DFT (r2SCAN) predicts that bismuth at the calcium position (BiCa) in CaMnC2O6 (R-3) (1 out of 4) has a lattice constant a of 4.896 Å, a lattice constant c of 16.70 Å, a mean distance from the doped site to its 6 nearest neighbours of 2.525 Å and a change in volume per atom of 2.946 %.

DFT (r2SCAN) predicts that tantalum at the niobium position (TaNb) in ScNbO4 (Pnc2) (1 out of 8) has a lattice constant a of 5.109 Å, a lattice constant b of 4.810 Å, a lattice constant c of 5.702 Å, a mean distance from the doped site to its 4 nearest neighbours of 1.924 Å and a change in volume per atom of -0.021 %.